First-principles data

a free-standing (010) film of 6 cation layers cut from monoclinic (P21/c) HfO2, bare; one-shot HSE06 on r2SCAN+rVV10 orbitals and geometries (remark: not checked against measurements); surface energy (mean of both faces) 1.43 J/m2; energy relative to the bulk monoclinic (P21/c) phase 392.7 meV per cation
vacuum-separated ZrO₂ (010) slab containing 6 cation layers and constructed from the monoclinic structure (space group P21/c), H₂O coverage of 3 per 27 Å² on each side; HSE06 on r2SCAN+rVV10 geometries (remark: the same calculation in r2SCAN+rVV10 missed its lab check); surface energy (mean of both faces, relative to the crystal and free H2O at 0 K) -0.39 J/m2; energy change from the bare film (per H2O taken up, negative if favorable) -0.938 eV
a free-standing (100) film of 6 cation layers cut from non-polar orthorhombic (Pbcn) Hf0.5Zr0.5O2, indexed on a 4.9 × 5.7 × 5.2 Å cell, Hf and Zr in alternate planes, at +3% biaxial strain, bare; HSE06 on r2SCAN+rVV10 geometries (remark: not checked against measurements); surface energy (mean of both faces, relative to the equally strained crystal) 1.60 J/m2; energy relative to the bulk monoclinic (P21/c) phase without strain 635.3 meV per cation; energy of the equally strained crystal that it was cut from relative to the bulk monoclinic (P21/c) phase without strain 110.4 meV per cation; magnitude of the difference between its faces' vacuum levels 0.00 eV
a free-standing (001) film of 6 cation layers cut from α-PbO2-type (Pbcn) TiO2, indexed on a 4.5 × 5.5 × 4.9 Å cell, bare; LDA on r2SCAN+rVV10 geometries (remark: not checked against measurements); surface energy (mean of both faces) 1.44 J/m2; magnitude of the difference between its faces' vacuum levels 0.00 eV